Computed values

rev-vdW-DF2 run on MeC(NMe)2* + HCOOH* → MeC(NMe)(NHMe)* + HCOO* on Cu(111), HMe-amd: N,N'-dimethylacetamidine, Me-amd: N,N'-dimethylacetamidinate finished: d_TS(O-H), breaking bond = 1.15 Å, d_TS(N-H), forming bond = 1.39 Å, modulus of the imaginary harmonic frequency of the transition structure on a rigid slab = 545 1/cm, Q_ads^TS (Bader, net) = -0.58 e, zero-point vibrational energy correction to the forward reaction barrier = -0.07 eV
HSE06 on r²SCAN geometries run on amorphous InGaZnO4 cooled from the melt at 3 K/ps, O atom (bonded to 1 In and 2 Zn; 2.58 Å from the defect) at an O vacancy (charge 0; the missing O was bonded to 1 In, 1 Ga and 2 Zn; nearest metals Ga at 1.7 Å, Zn at 1.7 Å, In at 2.6 Å, Zn at 2.8 Å and Ga at 3.7 Å) (remark: such values missed their lab check; a learned potential made the glass) finished: ¹⁷O quadrupole coupling constant (C_Q) = 5.21 MHz
r²SCAN with a full core hole run on a-In–Ga–Zn–O with cation ratio In:Ga:Zn = 2:1:1, O atom (of a hydroxyl; neighbours Zn at 2.01 Å (which has 4 O), In at 2.29 Å (6 O), In at 2.40 Å (5 O); H at 0.993 Å; 0.99 Å from the defect) at interstitial H (charge +1; as a hydroxyl; nearest metals Zn at 2.3 Å, Zn at 2.3 Å, In at 2.6 Å, Ga at 2.8 Å and In at 3.0 Å), 1 eV broadening, energy scale calibrated to ZnO's measured peak (remark: not checked against measurements; a learned potential made the glass) finished: O K-edge XAS peak cross-section (1st of 2 peaks) = 1.11 Mb, absolute height of the 2nd of 2 peaks in the oxygen K-edge absorption spectrum = 1.28 Mb
rev-vdW-DF2 on r²SCAN+rVV10 geometries run on one Na atom adsorbed on a freestanding 1H-MoS2 monolayer bearing one upper-surface V_S, at 2% biaxial tension (remark: not checked against measurements) finished: activation energy for passing through the sheet from above, starting from the landing site = 6.18 eV, E_b(bottom→top) through the sheet, referenced to the landing site = 5.92 eV